Calculated properties

K4HgP2 (R-3m), neutral Hg vacancy, 28-atom cell, from the pure elements | PET-OMat-S (machine-learned potential) | formation enthalpy 2.57 eV
NbSe2, sheet, under +0.5% of biaxial strain in its plane | DFT (PBEsol) | a-axis lattice constant 3.434 angstrom | thickness between the outermost atoms 3.333 angstrom
Co2AlBi (P21) | DFT (PBEsol) (remark: doubtful: it includes the strain energy of another functional's geometry) | formation enthalpy 0.19 eV per atom
tungsten diphosphide(100) surface (C2/m), 14.8 Å thick layer | AM05 | vacuum work function 4.57 eV
Pd1 Pt1 Si1 (F-43m) | PET-OMat-S (machine-learned potential) | elastic stiffness constant C44 43.14 GPa | Poisson's ratio (Voigt–Reuss–Hill average) 0.406 | aggregate compressional wave velocity VP 4.335 km/s | vt (polycrystal) 1.726 km/s | Debye temperature from elastic constants 232.6 K
TiTaC2 (R-3m), (11-20) surface, 7.8 Å film | DFT (PBE) | vacuum work function 3.94 eV
ordered Li3Sb0.5As0.5 (Amm2) | MACE-MPA-0 (machine-learned potential) | GH 27.91 GPa | Hill-averaged Young's modulus 65.70 GPa | max. Γ phonon freq. (computed cell) 437.3 cm^-1 | ΔH_mix relative to Li3Sb (P63/mmc) and Li3As (P63/mmc) 11.70 meV per atom
tin dioxide, slab model of the (001) surface, approximately 8 Å thick, with S on the outermost O sites | DFT (PBE) | VBM depth below vacuum 6.58 eV
1T-hafnium disulfide (P-3m1), P-for-S substitution, 1 out of 18 | SevenNet-0+D3(BJ) (machine-learned potential) | substitution energy 2.06 eV
Bi1 Sb1 Se1 Te2 (R3m), 2D sheet, 1-layer | PBE+D3(BJ) (remark: doubtful) | electron affinity (EA) 4.17 eV
Sb1 Sc1 Se1 Te2, neutral Te antisite on the Sb site in a sheet, 35 atoms per supercell | HSEsol | calculated maximum bandgap in the neighbourhood of the Fermi energy 0.630 eV | net μ_spin per cell 1 μB | largest on-site spin moment 0.236 μB
indium monoselenide, 2D sheet | PBE+D3(BJ) | VBM depth below vacuum 5.97 eV
Ga2 In1 O6 Sc1 (R3) | DFT-LDA (remark: doubtful: it includes the strain energy of another functional's geometry) | ΔH_mix relative to InGa3O6 (R3) and InSc3O6 (R3) 8.516 meV per atom
ordered Mo0.5W0.5O3 (P4mm), neutral O self-interstitial, 32 atoms per supercell | r2SCAN meta-GGA | calculated maximum bandgap in the neighbourhood of the Fermi energy 0.972 eV | calculated gap between the highest occupied and lowest unoccupied levels 0.972 eV
Co1 Fe1(100) surface (Cmmm), 5.6 Å thick layer | DFT (PBE) | γ_surf 2.52 J m-2
strontium zirconate (Imma) | DFT (PBEsol) | a-axis lattice constant 5.801 angstrom | cell length b 8.145 angstrom | unit cell dimension c 5.821 angstrom | mass per unit volume 5.477 g/cm³ | ⟨dNN⟩ 2.170 angstrom | average bond length from Sr to its 5 closest atoms 2.580 angstrom; vs measured: SrZrO3 (Pnma): density = 5.48 g/cm³